DFT results

r2SCAN predicts that TlCuTc₂O₈ (No. 12) has a Pugh's ductility index (B/G) of 1.76, a longitudinal sound velocity of 2.82 km s⁻¹, a transverse speed of sound of 1.61 km s⁻¹, an average speed of sound of 1.79 km s⁻¹, a Debye temperature of 210 K and a theoretical minimum κ_L of 0.52 W/(m·K).
r²SCAN+rVV10 predicts that KMgPuBr6 (P-31c) has an E above hull of 45 meV/atom, an E_coh of 3.55 eV/atom, a ρ of 4.26 g cm⁻³ and a formation enthalpy with spin-orbit coupling of -1.835 eV/atom.
r2SCAN gives TaW₄Ge₂Si₈ (No. 139) a 5d-projected electron count per Ta site in the occupied bands of 4.4, a DOS-weighted average of E − E_F over occupied Ta 5d states of -2.80 eV, a 5d-projected electron count per W site in the occupied bands of 5.4, a DOS-weighted average of E − E_F over occupied W 5d states of -3.26 eV, a 4s-projected electron count per Ge site in the occupied bands of 1.3 and a DOS-weighted average of E − E_F over occupied Ge 4s states of -9.10 eV.
r2SCAN predicts that ZrFeNi (No. 74) has a Fe–Fe nearest-neighbor distance of 2.44 angstrom, a shortest Fe–Ni distance of 2.48 angstrom and a shortest Zr–Ni distance of 2.88 angstrom.
r²SCAN shifted to the HSE06 gap predicts that La₂Fe₂O₅S₂ (No. 12) has a threshold energy for direct absorption of 1 per micrometer of 3.30 eV, a calculated absorption onset relative to the band gap of 0.37 eV, a threshold energy for direct absorption of 10 per micrometer of 3.67 eV, an optical absorption coefficient for vertical transitions at a wavelength of 589 nm of 0.00 per μm and a maximum theoretical PV efficiency for a 0.5-micrometer-thick absorber (direct absorption only) of 2.2 %.
r2SCAN predicts that CePtSi (No. 109) has a mean atoms-in-molecules (AIM) basin volume for Ce of 20.2 Å^3, a mean atoms-in-molecules (AIM) basin volume for Pt of 26.6 Å^3 and a mean atoms-in-molecules (AIM) basin volume for Si of 17.3 Å^3.
r²SCAN+rVV10 gives Ra₃P₄ (No. 43) an E above hull of 0.0 meV/atom, an E_coh of 3.78 eV/atom, a ρ of 5.91 g cm⁻³ and a formation enthalpy with spin-orbit coupling of -1.042 eV/atom.
r2SCAN gives Ca₂RhPtZn (No. 44) a position of the reflectivity dip of 440 nm and a minimum reflectance of the dip of 43 %.